Simulation summary

According to HSE06, Sr3Mn2AlO9 (P-3m1) has a sizes of the largest moments within atomic spheres (Mn) of 2.51 μB and a sizes of the largest moments within atomic spheres (O) of 0.15 μB.
At the r2SCAN level, LaTaCo (P4/nmm, no. 129) shows a field gradient Vzz (La) of -3.83 ×10²¹ V/m², a field gradient's asymmetry (La) of 0.00, a quadrupole coupling size (La) of 19.1 MHz, a highest NQR line (La) of 4.09 MHz, a field gradient Vzz (Ta) of 20.8 ×10²¹ V/m² and a field gradient's asymmetry (Ta) of 0.00.
According to r2SCAN+rVV10, Cs3SnCl6 (P21/c, no. 14) has a band centre from the valence band top (filled shells, Cl 3p) of -3.20 eV.
According to r2SCAN, ScRhIn2 (Cmcm) has a states at the Fermi level per eV per atom of its element (Sc 3d) of 0.66, a states at the Fermi level per eV per atom of its element (Rh 4d) of 0.35, a states at the Fermi level per eV per atom of its element (In 5s) of 0.046 and a states at the Fermi level per eV per atom of its element (In 5p) of 0.35.
According to r2SCAN, Rh2Pt6Cu (C2/m, no. 12) has an energy of formation of -0.05 eV/atom.
At the r2SCAN+rVV10 shifted to the HSE06 gap level, CsAgZn2Cl6 (C2/c, no. 15) shows a refractive index at 589 nm (along c) of 1.74, a refractive index at 589 nm (along b) of 1.77 and a refractive index at 589 nm (perpendicular to the bc plane) of 1.78.
At the r2SCAN+U level, CsCoRe2O8 (C2/m, no. 12) shows a nearest neighbours (Re–O) of 1.73 Å, a nearest neighbours (Co–O) of 2.02 Å and a nearest neighbours (Cs–O) of 3.16 Å.
At the r2SCAN+U shifted to the HSE06 gap level, TlFe3(CO3)4 (C2, no. 5) shows a refractive index at 589 nm (at 29° from a) of 1.77, a refractive index at 589 nm (at 11° from c) of 2.03 and a refractive index at 589 nm (along b) of 2.32.
According to r2SCAN+rVV10, Fr2KScBr6 (Fm-3m, no. 225) has a distance to the next valence band of 0.00 eV.
According to r2SCAN, Be2PN3 (Cmc21, no. 36) has a hole mass (along b) of 0.87 m_e, a hole mass (along a) of 1.0 m_e and a hole mass (along c) of 1.3 m_e.
At the r2SCAN+rVV10 level, ordered Rb0.5Li0.5NH2 (Pnma, no. 62) shows an electron mass (along b) of 0.46 m_e, an electron mass (along c) of 0.49 m_e and an electron mass (along a) of 0.52 m_e.
At the HSE06 level, 2H-SnS2 (P-3m1) shows a calculated band gap of 2.32 eV. In the lab, SnS2 (P-3m1) shows a band gap of 2.17 eV.
At the r2SCAN level, ZrTi3Ru4 (Pmmm) shows an energy of formation of -0.77 eV/atom.
At the r2SCAN level, LiBaTl4 (Cmcm, no. 63) shows a states at the Fermi level of 0.45 per eV per atom.
According to r2SCAN, iridium-193 Mössbauer spectra of La2IrPdP2 (P-6m2, no. 187) has an isomer shift against Ir metal (Ir) of 0.42 mm/s.
According to r2SCAN+rVV10, Ba2SiSe4 (Ama2, no. 40) has an electrons per atom (filled shells, Ba 5p) of 6.0, a band centre from the valence band top (filled shells, Ba 5p) of -12.14 eV, an electrons per atom (filled shells, Si 3p) of 2.3, an electrons per atom (filled shells, Se 4p) of 5.0 and a band centre from the valence band top (filled shells, Se 4p) of -1.41 eV.
According to r2SCAN, Ti4Cr2Ge3C3 (C2/c, no. 15) has a net moment of 0.00 μB/atom.
At the r2SCAN+rVV10 level, Ba3Ga2Sb4 (C2/m, no. 12) shows a plasma frequency of 1.25 eV, a rms Fermi velocity of 3.77 ×10⁵ m/s, a resistivity times mean free path of 128 ×10⁻¹⁶ Ω m², a lowest plasma frequency of 0.86 eV, a highest plasma frequency of 1.60 eV and a resistivity times mean free path along best axis of 81.9 ×10⁻¹⁶ Ω m².
At the r2SCAN+rVV10 shifted to the HSE06 gap level, Rb3OI (P63/mmc) shows a refractive index at long wavelengths of 1.75, an electronic permittivity of 3.06, a refractive index at 589 nm of 1.84, a birefringence at long wavelengths of 0.009, a birefringence at 589 nm of 0.001 and an onset of direct absorption at 1 per μm of 1.96 eV.
According to r2SCAN + SOC, C16H13N3O4S2 (P-1, no. 2) has a valence spin splitting of 0.00 meV, a valence spin splitting coefficient α of 0.00 eV Å, a conduction spin splitting of 0.00 meV and a conduction spin splitting coefficient α of 0.00 eV Å.
According to r2SCAN, Hf6AlSn2 (P-62m, no. 189) has a wavelength (dip in reflectance) of 410 nm and a reflectance (dip in reflectance) of 40 %.
According to r2SCAN+rVV10, Y3PTe2 (C2/m, no. 12) has an elastic constant (C44) of 58.5 GPa, an elastic constant (C55) of 58.8 GPa, an elastic constant (C66) of 46.5 GPa, an elastic constant (C15) of -21.5 GPa, an elastic constant (C25) of 22.3 GPa and an elastic constant (C35) of 0.7 GPa.
At the r2SCAN+rVV10 level, Na3BiPu2Te6 (C2/m) shows an electrons per atom (filled shells, Te 5s) of 1.7, a band centre from the valence band top (filled shells, Te 5s) of -10.33 eV, an electrons per atom (filled shells, Te 5p) of 4.6 and a band centre from the valence band top (filled shells, Te 5p) of -1.87 eV.
At the r2SCAN+U level, double perovskite Sr2FeIrO6 (C2/m, no. 12) shows a mean Bader charge (Sr) of 1.64 e, a mean Bader charge (Fe) of 1.91 e, a mean Bader charge (Ir) of 2.04 e and a mean Bader charge (O) of -1.20 e.
At the HSE06 level, Ba3SrRhO6 (R-3c, no. 167) shows a sizes of the largest moments within atomic spheres (Rh) of 0.59 μB.
At the r2SCAN level, La5Al2Sn2 (Cmce) shows a mean Bader basin volume (La) of 27.2 Å³, a mean Bader basin volume (Al) of 36.2 Å³ and a mean Bader basin volume (Sn) of 44.0 Å³.
At the r2SCAN+rVV10 level, NaPaPuS4 (Imma) shows a mean Bader charge (Na) of 0.87 e, a mean Bader charge (Pa) of 2.25 e, a mean Bader charge (Pu) of 1.84 e and a mean Bader charge (S) of -1.24 e.
According to r2SCAN+rVV10, Ac2RhBr (R-3m, no. 166) has a states at the Fermi level per eV per atom of its element (Ac 6d) of 0.26, a states at the Fermi level per eV per atom of its element (Ac 5f) of 0.037, a states at the Fermi level per eV per atom of its element (Rh 4d) of 0.035 and a states at the Fermi level per eV per atom of its element (Br 4p) of 0.010.
At the r2SCAN level, LiPdPt6 (Fm-3m, no. 225) shows a permittivity at 633 nm (ε1) of -24 and a permittivity at 633 nm (ε2) of 22.
At the r2SCAN+rVV10 level, Ba4AsSe2 (Cmcm) shows a mean Bader charge (Ba) of 1.25 e, a mean Bader charge (As) of -1.93 e and a mean Bader charge (Se) of -1.47 e.
According to r2SCAN+rVV10, C13H15O4P (P21, no. 4) has a mean Bader basin volume (C) of 10.2 Å³, a mean Bader basin volume (H) of 5.8 Å³, a mean Bader basin volume (P) of 3.6 Å³ and a mean Bader basin volume (O) of 16.8 Å³.
According to r2SCAN, La3SbN2 (Pmmn, no. 59) has a quadrupole coupling size (N) of 0.451 MHz and a highest NQR line (N) of 0.419 MHz.